DFT results

hexagonal La2O3 (P-3m1), Cu on La's site, charge +2, spin 1, about C1 symmetry, nucleus: La with 7 O at 2.29 to 2.69 Å, 2.67 Å from the atom with the most spin by PBEsol on HSE06 geometries (remark: a lower, rearranged state exists; the isotropic part lacks core polarization) -> isotropic part of the ¹³⁹La hyperfine tensor -13.3 MHz, ¹³⁹La dipolar hyperfine term A$_{dip}$ (A∥ = A$_{iso}$ + 2A_dip) 13.8 MHz